First-principles data

[MEAM (force field)] Fe₃Co (space group Cmmm), -1.5% uniaxial strain along [010]: cell volume per atom = 11 Å³ per atom
[PBE] SrPbTi₂O₆ (space group P4/mmm), +1% biaxial strain in the (001) plane: cell volume per atom = 13 Å³ per atom